Simulation summary

We ran PBEsol ΔSCF on r²SCAN+rVV10 geometries on a surface Hf atom (bonded to 6 O, and to N of the adsorbate; 1.7 Å below the adsorbate-free surface's top heavy atom; one of 2 alike) beside the adsorbed product of the step O-H* + Hf(NEt2)4 → O-Hf(NEt2)3* + HNEt2 on OH-terminated m-HfO2(-111) (terminal OH: 2.3 nm⁻², bridging OH: 2.3 nm⁻²) (surface coverage 0.76 nm⁻²) (remark: its lab check passed, but had no case like this; the product may have lower forms; less sure for a transition metal in a compound) and found that its core-level Hf 4f7/2 binding-energy shift (relative to the substrate's own line) is 0.00 eV.
We ran HSE06 ΔSCF on r²SCAN+rVV10 geometries on a Hf atom (in Cl3Hf; bonded to 3 Cl, and to 2 O of the surface) of the adsorbed product of the step O-H* + HfCl4 → O-HfCl3* + HCl on α-SiO2(0001) (quartz) with 9.7 geminal Si–OH groups per nm² (surface coverage 0.70 nm⁻²) (remark: not checked against measurements; the product may have lower forms; less sure for a transition metal in a compound) and found that its core-level Hf 4f7/2 binding-energy shift (relative to Hf bonded to 4 Cl in gaseous HfCl4) is -1.13 eV.